Calculated properties

Ru$_{2}$Cl$_{3}$Br$_{3}$ in Amm2, No. 38, +3% axial strain in the [100] direction
functional: rev-vdW-DF2
volume: 24.5 Å³ per atom

niobium monohydride (NbH) in I4/mmm, No. 139, (001)-plane biaxial strain: -1.5%
functional: DFT (PBEsol)
volume: 9.7 Å³ per atom